First-principles data

compound & symmetry & system & theory & remark & residual resistivity per at.% excess Al in the dilute limit, with Al_Cu antisites at the 2a Cu site [μΩ cm] \\
\hline
monoclinic intermetallic CuAl & #12 & lattice parameter β = 125 deg & PBEsol + defect scattering theory & not checked against measurements; this defect holds the excess only above a site fraction of about 3e-03 at 400 °C & 2.91 \\